DFT results

Si in Fd-3m, interstitial W at the 90° Shockley partial, Burgers vector 1/6⟨112⟩, line along ⟨110⟩, glide plane (111), core structure: glide set, with the double-period reconstruction, one defect per 15.4 Å of line / DFT-r2SCAN (remark: this method missed its lab check) / binding energy to the dislocation in charge state 0 (positive = attractive) 0.48 eV / binding energy to the dislocation in charge state +1 (positive = attractive) 0.47 eV
rhodium in Fm-3m, Pd on Rh's site at the 1/2⟨110⟩ edge dislocation, slip vector 1/2⟨110⟩ on (111), line sense along ⟨112⟩, one defect per 9.3 Å of dislocation length / DFT-PBEsol (remark: the same calculation in r2SCAN missed its lab check in other metals) / segregation energy to the dislocation, sign chosen so that positive means attraction 0.23 eV
aluminum in Fm-3m, Co on Al's site at the 1/2⟨110⟩ 60° dislocation, slip vector 1/2⟨110⟩ on (111), line sense along ⟨110⟩, one defect per 8.5 Å of dislocation length / DFT-PBEsol (remark: the same calculation in r2SCAN missed its lab check) / segregation energy to the dislocation, sign chosen so that positive means attraction 0.40 eV
gallium nitride in P63mc, Mg on Ga's site at the threading edge (a-type) dislocation, Burgers vector 1/3⟨11-20⟩, line along [0001], glide plane (1-100), core structure: 5/7 ring, one defect per 10.4 Å of line / HSE06 on r2SCAN geometries (remark: the same calculation in r2SCAN missed its lab check in Si; an atom probe ranks the edge and mixed cores the other way) / binding energy of the defect to the dislocation, positive for attraction, Fermi level 51% of the way from VBM to CBM, charge state 0 at the core vs -1 in the bulk 0.99 eV / binding energy to the dislocation in charge state 0 (positive = attractive) 2.52 eV / binding energy to the dislocation in charge state -1 (positive = attractive) 0.81 eV
copper in Fm-3m, In on Cu's site at the 1/2⟨110⟩ edge dislocation, slip vector 1/2⟨110⟩ on (111), line sense along ⟨112⟩, one defect per 8.7 Å of dislocation length / RPBE on PBEsol geometries (remark: the same calculation in r2SCAN missed its lab check) / segregation energy to the dislocation, sign chosen so that positive means attraction 0.38 eV
Ru in P63/mmc, Co on Ru's site at the prismatic ⟨a⟩ edge dislocation, Burgers vector 1/3⟨11-20⟩, line along [0001], glide plane (1-100), one defect per 8.5 Å of line / DFT-PBEsol (remark: the same calculation in r2SCAN missed its lab check in other metals) / segregation energy to the dislocation, sign chosen so that positive means attraction 0.60 eV
Mo in Im-3m, P on Mo's site at the 1/2⟨111⟩ screw dislocation, Burgers vector 1/2⟨111⟩, line along ⟨111⟩, one defect per 8.1 Å of line / RPBE on PBEsol geometries (remark: the same calculation in r2SCAN missed its lab check in other metals) / segregation energy to the dislocation, sign chosen so that positive means attraction 0.92 eV
silicon carbide in P63mc, Si vacancy at the Si core of the basal 90° Shockley partial, 4H polytype, Burgers vector 1/3⟨1-100⟩, line along ⟨11-20⟩, glide plane (0001), core structure: glide set, with the single-period reconstruction, one defect per 12.3 Å of line / DFT-r2SCAN (remark: this method missed its lab check in Si; may include the metastable core's own relaxation; a neighbour fills the vacancy at the core or in the bulk) / segregation energy to the dislocation with E_F at VBM + 0.51 eV, sign chosen so that positive means attraction 3.73 eV / segregation energy to the dislocation with E_F at VBM + 2.07 eV, sign chosen so that positive means attraction 3.59 eV
tungsten in Im-3m, Sb on W's site at the 1/2⟨111⟩ 71° mixed dislocation, slip vector 1/2⟨111⟩ on (110), line sense along ⟨111⟩, one defect per 8.2 Å of dislocation length / r2SCAN on PBEsol geometries (remark: this method missed its lab check) / segregation energy to the dislocation, sign chosen so that positive means attraction 1.52 eV
cobalt in P63/mmc, Ag on Co's site at the prismatic ⟨a⟩ edge dislocation, b = 1/3⟨11-20⟩, line direction [0001], slip plane (1-100), one defect per 8.2 Å of dislocation line / RPBE (remark: the same calculation in r2SCAN missed its lab check in other metals) / segregation energy to the dislocation, sign chosen so that positive means attraction 1.23 eV
Ir in Fm-3m, interstitial He at the 1/2⟨110⟩ 60° dislocation, Burgers vector 1/2⟨110⟩, line along ⟨110⟩, glide plane (111), one defect per 8.1 Å of line / r2SCAN on PBEsol geometries (remark: this method missed its lab check in other metals) / segregation energy to the dislocation, sign chosen so that positive means attraction 3.07 eV
gallium arsenide in F-43m, Mn on Ga's site at the Ga core of the 90° Shockley partial, Burgers vector 1/6⟨112⟩, line along ⟨110⟩, glide plane (111), core structure: glide set, with the double-period reconstruction, one defect per 16.0 Å of line / HSE06 on r2SCAN geometries (remark: the same calculation in r2SCAN missed its lab check in Si; includes the potential of a charged line, which depends on the cell) / segregation energy to the dislocation with E_F at VBM + 0.45 eV, sign chosen so that positive means attraction 0.75 eV / segregation energy to the dislocation with E_F at VBM + 1.19 eV, sign chosen so that positive means attraction 0.19 eV
indium phosphide in F-43m, Si on In's site at the P core of the 30° Shockley partial, Burgers vector 1/6⟨112⟩, line along ⟨110⟩, glide plane (111), core structure: glide set, with its core atoms paired along the line, one defect per 16.7 Å of line / DFT-r2SCAN (remark: this method missed its lab check in Si; includes the potential of a charged line, which depends on the cell) / binding energy to the dislocation in charge state +1 (positive = attractive) 0.23 eV
Ge in Fd-3m, interstitial Cu at the perfect screw dislocation, Burgers vector 1/2⟨110⟩, line along ⟨110⟩, core structure: glide set, reconstructed with a double period, one defect per 16.1 Å of line / DFT-r2SCAN (remark: this method missed its lab check in Si; the clean core has a lower form, which was corrected for) / segregation energy to the dislocation with E_F at VBM + 0.05 eV, sign chosen so that positive means attraction 0.60 eV / segregation energy to the dislocation with E_F at VBM + 0.15 eV, sign chosen so that positive means attraction 0.60 eV
carbon in Fd-3m, B on C's site at the 90° Shockley partial, Burgers vector 1/6⟨112⟩, line along ⟨110⟩, glide plane (111), core structure: glide set, with the double-period reconstruction, one defect per 10.1 Å of line / DFT-r2SCAN (remark: this method missed its lab check in Si) / segregation energy to the dislocation with E_F at VBM + 0.01 eV, sign chosen so that positive means attraction 0.97 eV / segregation energy to the dislocation with E_F at VBM + 3.88 eV, sign chosen so that positive means attraction 0.89 eV